First-principles data

C₃V₄(10-11) (space group R-3m), 12.5 Å film by BEEF-vdW → work function 4.92 eV
Na₂S₄SbSc (space group P2/m) by RS-DDH → calculated band gap 2.16 eV
MnGaSn (space group I4/mmm), (001) surface, 12.2 Å film by DFT (PBEsol) → mean distance to the nearest neighbour 2.639 Å, distance between the film's outermost nuclei 10.49 Å, shortest distance between two atoms 2.523 Å
Ag₂Rb₂Se₄Th (space group C2/m), substitutional antimony impurity at the selenium site (4-fold site), 12.5% Sb by r2SCAN meta-GGA (remark: doubtful) → net spin moment of the cell 0.333 μB, largest spin moment on one atom 0.095 μB
NdTe, slab cut parallel to the (001) plane, about 10 Å thick, with Mn for the outermost Nd by PBEsol+SOC → largest spin moment on one atom 4.309 μB, largest orbital moment on one atom, in size 3.072 μB
NiAsS (space group P213), neutral S-on-As antisite, 24-atom cell, from the pure elements by MACE-MPA-0 (machine-learned potential) → formation energy 0.35 eV
Ag₄LaZn (space group F-43m), substitutional strontium impurity at the lanthanum site, 1 in 4 by HSE06 hybrid DFT → density of states within about 0.4 eV of the Fermi level 0.402 states/eV per atom
Cr (space group Im-3m) by optB88-vdW → density of states within about 0.4 eV of the Fermi level 0.787 states/eV per atom
FePd3Cu (space group Cmcm), (001) surface, 7.7 Å film by r2SCAN meta-GGA → mean distance to the nearest neighbour 2.550 Å, distance between the film's outermost nuclei 5.882 Å, shortest distance between two atoms 2.513 Å
CuIn(100) (space group I4/m), 14.1 Å film by DFT (PBEsol) → work function 4.18 eV
BiN₂Sc₄Sn (space group P-6m2), substitutional carbon impurity at the nitrogen site, 1 in 8 by DFT (PBEsol) → density of states within about 0.4 eV of the Fermi level 0.416 states/eV per atom
CsKNa₂Te₂(10-10) (space group P-3m1), 18.5 Å film by HSE12 (remark: doubtful: it includes the strain energy of another functional's geometry) → surface energy 0.48 J/m2
Co₃Pd₂Pt(100) (space group C2/m), 21.9 Å film by r2SCAN+rVV10 → density of states within about 0.2 eV of the Fermi level 0.884 states/eV per atom, spin polarisation near the Fermi level -70.42 %, largest spin moment on one atom 2.205 μB
Mg₅Y(101) (space group P4/mmm), 10.0 Å film by r2SCAN+D3(BJ) → surface energy 1.08 J/m2
cubic perovskite BaNbO₃, substitutional lanthanum impurity at the niobium site, 1 in 7 by r2SCAN+D3(BJ)-ATM+SOC → density of states within about 0.4 eV of the Fermi level 0.230 states/eV per atom
Nb₄RhTa₃ (space group P4/mmm) by DFT (PBEsol) → elastic constant C33 287.5 GPa, elastic constant C44 49.33 GPa, Poisson's ratio (Hill average) 0.387, longitudinal speed of sound in a polycrystal 4.699 km/s, transverse speed of sound in a polycrystal 2.016 km/s, elastic Debye temperature 263.4 K